Calculated properties

formula	case	theory	remark	result
α-cristobalite SiO2(101) with 4.9 single silanols per nm²	etch step (*O)SiF3 + CH3F(g) → *OCH3 + SiF4(g) (CH3F breaking the last Si-O back bond; once the site has reacted with 2 HF), 1.63 nm² cell	r2SCAN+rVV10	the saddle covers only a later part of the step; charges from the smooth valence density	Bader charge of the reacting Si atom at the transition state 3.32 e; Bader charge of the reacting O atom at the transition state -1.49 e; Bader charge of the reacting C atom at the transition state 0.01 e; Bader charge of the reacting F atom at the transition state -0.78 e
β-Si3N4(0001) functionalized with 6.0 NH2 and 6.0 NH per square nanometer	reaction N-SiH2I* + H → N-SiH2* + HI (ligand's removal by a hydrogen atom; following N-H* + SiH2I2 → N-SiH2I* + HI; the grafted Si is bonded to one NH of the surface), cell area 1.50 nm²	r2SCAN+rVV10	the saddle may be that of another motion; charges from the smooth valence density	Bader charge of the reacting Si atom at the transition state 2.04 e; Bader charge of the reacting I atom at the transition state 0.04 e; Bader charge of the reacting H atom at the transition state -0.07 e